With MS-B86bl, we obtain for a substitutional gallium impurity at the niobium site (Ga(Nb)) in trigonal NbS (P3m1) (1/18 substitution) an average DOS within approximately ±0.4 eV of the Fermi level of 0.602 states/eV per atom. With PBEsol, we obtain for Pt substituting for Ni (site 3 of 5) in Ni12AlSi3 (P4/mmm) (4.17% Pt) an average DOS within approximately ±0.4 eV of the Fermi level of 0.779 states/eV per atom. With r2SCAN, we obtain for the monoclinic YSeO₃F (001) surface (P2₁/c) (3.5 Å thick layer) a computed energy gap of 5.21 eV. Calculations on orthorhombic Sc₄Cu₃Ag₃ (Amm2) with r2SCAN yield a theoretical density of 6.589 g cm⁻³, an avg. NN distance rNN of 2.804 Å, an a-axis length of 4.770 Å, a cell length b of 4.770 Å, a unit-cell edge length c of 15.38 Å and an Ag–neighbour distance averaged over the 14 closest atoms of 3.025 Å.